First-principles data

boron-doped amorphous silica (4 B per 15 Si, Si30B8O72 supercell), one H2 molecule, at rest in the deepest energy well of a single cell, centered 3.18 Å from the closest atom of the undisturbed matrix, with a closest contact of 2.86 Å between H and O | r2SCAN+rVV10 (remark: the glass is a bond-switching model) | net Bader charge on the molecule 0.01 e | molecular bond distance d_mol 0.747 Å | maximum atomic displacement of the glass 0.02 Å | strain energy E_strain of the host glass 0.00 eV